First-principles data

Within PBEsol, B31 NiSi (remark: doubtful: it includes the strain energy of another functional's geometry) is found to have a formation energy of -0.58 eV/atom. As measured, NiSi (Pnma) has a formation enthalpy of -86.1 kJ/mol (298 K).
Within MACE-MPA-0+D3(BJ) (machine-learned potential), Bi substituting for Cd (site 2 of 2) in Cd2SeSO8 (Pm) (1 in 4) is found to have a substitution energy of 0.29 eV.
A neutral Pt-on-Al antisite defect in Mo6PtAl (Pm-3, No. 200) (32-atom cell, from the pure elements) was studied in PBE, where its formation energy equals 0.71 eV.
Within PBEsol, the (11-20) surface of CdZnS2 (R3m) (8.0 Å film) is found to have an ionization potential of 6.07 eV.
Within r²SCAN, Ta-site vanadium (site 2 of 2) in Ta3WN4 (P-6m2, No. 187) (1 in 12) is found to have a substitution energy of -0.06 eV.
Within PBEsol, the (110) face of TaAs (I41md, No. 109) (6.1 Å film) is found to have a work function of 4.17 eV.
A freestanding sheet of Hf3Se5S was studied in HSE06, where its ionization potential equals 6.09 eV.
Within PBEsol, the (100) face of TaNbP2 (Imm2, No. 44) (5.0 Å film) is found to have a mean distance to the nearest neighbour of 2.441 Å, a distance between the film's outermost nuclei of 3.301 Å and a shortest distance between two atoms of 2.356 Å.
Within PBEsol, LaPd2Sb2 (P4/nmm, No. 129) is found to have a density of states within about 0.2 eV of the Fermi level of 0.363 states/eV per atom.
Within WC, N-site O (next to 6 V) in TaV2N3 (P-6m2, No. 187) (8.33% O) is found to have a density of states within about 0.4 eV of the Fermi level of 0.160 states/eV per atom.
Within PBE, the (11-20) face of PbGeCSi (R3m, No. 160) (3.9 Å film) is found to have a mean distance to the nearest neighbour of 2.053 Å, a distance between the film's outermost nuclei of 2.972 Å and a shortest distance between two atoms of 1.792 Å.
Within SevenNet-l3i5 (machine-learned potential), KNaLa2Sn4O12 (Pmm2, No. 25) is found to have a highest zone-centre vibration of the computed cell of 737.3 cm⁻¹.
A freestanding sheet of BAs (P3m1, No. 156) (2 layers) was studied in PW91 (remark: doubtful), where its ionization potential equals 4.90 eV.
A film, in (001) orientation, of MnB (about 8 Å thick, with Fe for the outermost Mn) was studied in r²SCAN, where its magnetic moment equals 1.13 μB/atom.
Within r²SCAN, Fe3Ir4In (Pmmm, No. 47) is found to have a magnetic moment of 1.66 μB/atom.
Within LDA, ScGa2AlO6 (Cm, No. 8) is found to have a lattice constant a of 12.21 Å, a lattice constant b of 3.035 Å, a lattice constant c of 5.799 Å, a density of 4.886 g/cm³, a mean distance to the nearest neighbour of 1.852 Å and a β of the conventional cell of 103.5 °.